{"formula": "bare W(110) versus amorphous SiO2 with 4.1 OH per nm²", "case": "initial uptake of HfCl4 after the inhibitor p-toluidine (100 Pa; a full layer wherever it stays), precursor at 10 Pa", "xc": "transition-state theory on rev-vdW-DF2//r2SCAN+rVV10 (no better than guessing on published processes)", "remark": "this method missed its lab check on sticking probabilities; first steps on ideal surfaces, not a film's selectivity; one patch of a glass that a learned potential made; the limits are for a further step that takes 1 s or no time; the slab has a lower form; this approach missed its lab check on selectivity", "lower limit of the common logarithm of the W(110)-to-SiO2 uptake-rate ratio at 150 °C": -11.9, "lower limit of the common logarithm of the W(110)-to-SiO2 uptake-rate ratio at 250 °C": -10.6, "lower limit of the common logarithm of the W(110)-to-SiO2 uptake-rate ratio at 350 °C": -9.1, "upper end of the range of log10(rate on W(110) / rate on SiO2) for uptake at 150 °C": -5.3, "upper end of the range of log10(rate on W(110) / rate on SiO2) for uptake at 250 °C": -4.9, "upper end of the range of log10(rate on W(110) / rate on SiO2) for uptake at 350 °C": -4.3}